## SiH2F adsorbed on Si-terminated CoSi2(111)
rev-vdW-DF2 results
d$_{min}$(Si–Co), adsorbate Si to surface Co: 2.35 Å
minimum Si-Si bond length between adsorbate and surface: 2.83 Å
fluorine–silicon bond length in the adsorbate: 1.64 Å
silicon–hydrogen bond length in the adsorbate: 1.50 Å